Relaxed structures from a DFT study of the gas-phase ligand exchange Pt(acac)2 + SiH2Cl2 → PtH(acac) + SiHCl2OC(CH3)(CHC(CH3)(O)); acac: acetylacetonate

They can include metastable forms and fragments. Learned potentials proposed many of the starting structures.

The products' complex (10 C, 2 Cl, 16 H, 4 O, 1 Pt and 1 Si atoms, singlet), relaxed in ωB97X-D3(BJ):
34
pbc="F F F"
Pt 0.963 1.663 -0.862
C 3.077 -1.082 -0.517
H 3.731 -0.6 -1.256
H 3.162 -0.523 0.429
H 3.396 -2.119 -0.336
C 1.622 -1.068 -0.933
O 0.804 -1.79 -0.372
C 1.221 -0.096 -1.993
H 1.925 -0.075 -2.837
C -0.226 -0.233 -2.356
C -0.712 -1.22 -3.369
H -0.506 -2.227 -2.969
H -1.787 -1.103 -3.559
H -0.139 -1.114 -4.304
O -0.998 0.509 -1.74
C -3.396 1.15 0.346
H -3.798 2.106 0.714
H -4.093 0.333 0.569
H -3.262 1.235 -0.743
C -2.048 0.92 0.953
O -1.227 1.891 0.86
C -1.71 -0.292 1.578
H -2.432 -1.106 1.61
C -0.457 -0.47 2.132
C -0.027 -1.749 2.768
H -0.872 -2.433 2.917
H 0.471 -1.537 3.725
H 0.703 -2.219 2.09
O 0.461 0.458 2.14
Cl -0.077 3.504 2.714
Si 0.543 2.018 1.406
H 0.662 3.08 -0.064
H 2.426 2.028 -0.699
Cl 2.599 2.161 1.96
